DFT results

r2SCAN+rVV10 gives the reaction SiH4(g) → SiH3* + H* (dissociative adsorption; SiH3 goes to the Ge atom and H to the Si atom) at the two atoms of one dimer (bare Si and bare Ge) on bare silicon (001) wafer surface, 2×1 reconstructed (surface cell area 2.36 nm²) a R(Si-Ge) in the transition-state geometry, new bond of 2.79 Å, a R(H-Si) in the transition-state geometry, new bond of 1.56 Å, a TS bond length of the Si–H bond that is cleaved of 1.83 Å and a lower bound on the imaginary mode frequency at the first-order saddle point of 228 cm⁻¹.